r²SCAN+rVV10 run on amorphous Si3N4 with 4.3 NH2 and 4.3 NH per nm², reaction N-H* + HfCl4 → N-HfCl3* + HCl (first ligand exchange), in-plane supercell area 1.16 nm² (remark: its edge-sharing tetrahedra may be unusually reactive; one patch of a glass that a learned potential made) finished: formed Hf-N bond length in the final state (FS) = 2.04 Å
B2GP-PLYP-D3(BJ)//ωB97X-D3(BJ) run on the gas-phase ion-pair formation e⁻ + AcOnBu → CH3CH2CH2CHOC(O)CH3⁺ + H⁻ + e⁻, parent molecule: butyl acetate (remark: not checked against measurements) finished: thermochemical threshold at 0 K = 10.00 eV
PBEsol ΔSCF on r²SCAN+rVV10 geometries run on bare Mo(110), surface Mo atom (bonded to 10 Mo, and to Cl of the adsorbate; level with the adsorbate-free surface's top heavy atom; one of 2 alike) beside reacted MoO2Cl2 (split into ClMo (on Mo), 2 × O (on Mo) and Cl (on Mo)), coverage 0.89 per nm² (remark: its lab check passed, but had no case like this; other products may be lower) finished: molybdenum 3d5/2 electron binding energy below the Fermi level after calibration against a single experimental peak = 227.65 eV, Mo 3d5/2 binding energy shift relative to the substrate peak = -0.25 eV
HSE06 on r²SCAN geometries run on amorphous InGaZnO4 of low density (5.24 g/cm³), O atom (bonded to 2 In and 2 Zn; 3.92 Å from the defect) at interstitial H (charge +1; as a hydroxyl; nearest metals In at 2.4 Å, In at 2.6 Å, Ga at 2.9 Å, Ga at 3.0 Å and Zn at 3.2 Å) (remark: such values missed their lab check; a learned potential made the glass) finished: ¹⁷O C_Q = 1.79 MHz
r²SCAN + Landauer transport run on Σ43 (335)[1-10] symmetric tilt grain boundary in rock-salt TiN (remark: this method missed its lab check on pure metals' clean boundaries; may not be converged) finished: resistance-area product = 1.22 fΩ m², mean electron reflection probability = 61.3 %, Landauer G/A = 0.5040 ×10¹⁵ S/m²
HISS run on Si2N2O (Cmc21), vacancy of N, net spin 0 μB at charge -1 and 1 μB at charge -2 (remark: such values missed their lab check) finished: relaxation energy in charge state -1, from the equilibrium geometry of charge state -2 = 1.01 eV, Huang–Rhys factor on the q = -1 potential energy surface, starting from the q = -2 structure = 16, energy of the effective phonon mode at charge -1, 1D configuration coordinate for the -1/-2 transition = 54 meV, relaxation energy in charge state -2, from the equilibrium geometry of charge state -1 = 0.96 eV, Huang–Rhys factor on the q = -2 potential energy surface, starting from the q = -1 structure = 15, energy of the effective phonon mode at charge -2, 1D configuration coordinate for the -1/-2 transition = 54 meV
DFT (r2SCAN) run on amorphous In-Ga-Zn oxide (In:Ga:Zn = 2:1:3), O atom (bonded to 4 Zn; 3.23 Å from the defect) at an O vacancy holding one H (charge -1; as H on metal; the missing O was bonded to 1 In, 2 Ga and 1 Zn; nearest metals Ga at 1.3 Å, In at 1.7 Å, Zn at 2.7 Å, Ga at 3.1 Å and Zn at 3.3 Å) (remark: not checked against measurements; a learned potential made the glass; metals trap two of the electrons, and in HSE06 such forms are almost never as stable as charge +1; without the cell's charged background, about 0.2 eV higher per unit of positive charge; with the core hole its sign may differ) finished: initial-state O 1s core-level shift (CLS) from the mean O binding energy in the defect-free film = -0.06 eV, initial-state contribution to the O 1s binding energy shift, referenced to the same atom with no defect present = -0.04 eV
HSE06-D3(BJ)//r²SCAN+rVV10 run on MnCl2(10-14), reaction Mn(CO)* + 2 Cl* → Mn vacancy + MnCl2(CO)(g) at a top Mn atom (originally bonded to 5 Cl), 1.58 nm² cell (remark: not checked against measurements) finished: desorption energy (E_des) of the etch product = 3.04 eV
PBE0-D3(BJ)//ωB97X-D3(BJ) run on the gas-phase dissociative ionization e⁻ + CBrI → CI + Br⁺ + 2 e⁻ finished: thermochemical threshold at 0 K = 14.53 eV
DFT (r2SCAN) run on O vacancy with added S near the amorphous SiO₂/amorphous InGaZnO₄ interface (model 2), 1.3 Å deep in a-InGaZnO₄, measured from interface 2 (remark: one site in one model; a lower structure may be missing; includes a wider rearrangement of the stack; its depth differs with its charge; not checked against measurements) finished: binding energy Eb referenced to an isolated S atom, positive for a bound state, with the defect charge unchanged at +2 = 2.79 eV
RPBE-D3//r²SCAN+rVV10 run on MoO₂Cl₂ on m-HfO₂(1̄11) bearing 2.3 singly coordinated OH, 2.3 bridging OH and 2.3 molecular H₂O per nm², associative (non-dissociative) adsorption at 0.76 nm⁻² (remark: not checked against measurements; a bond of the surface opens) finished: adsorption energy, negative when adsorption is favourable = -1.43 eV
ωB97M-V without VV10//ωB97X-D3(BJ) run on gaseous GeH3(NEtMe), name: (ethylmethylamino)germane finished: magnitude of the dipole moment = 0.51 D